Simulation summary

rev-vdW-DF2 predicts that the reaction Al(hfac)* → Al* + hfac* on Ru(0001) (hfac: hexafluoroacetylacetonate) (remark: this method puts whole depositions too far uphill) has a reaction energy relative to isolated adsorbed species, without coadsorbate interactions of 1.08 eV.
r2SCAN+rVV10//rev-vdW-DF2 gives Mo(PF)(ads) → Mo(ads) + PF(ads) on Mo(110) (remark: this method puts whole depositions too far uphill) a reaction energy relative to isolated adsorbed species, without coadsorbate interactions of -0.03 eV.